Simulation summary

Calculations on Ag6Au5Sb (#71) with DFT-r2SCAN yield a small-sphere absorption in water over the 400–700 nm range of 23 μm²/μm³ and a small-sphere absorption in water over the 700–1350 nm range of 2.5 μm²/μm³. With DFT-r2SCAN, we obtain for Au2SbSc (#123) a small-sphere absorption in water over the 400–700 nm range of 16 μm²/μm³ and a small-sphere absorption in water over the 700–1350 nm range of 5.3 μm²/μm³.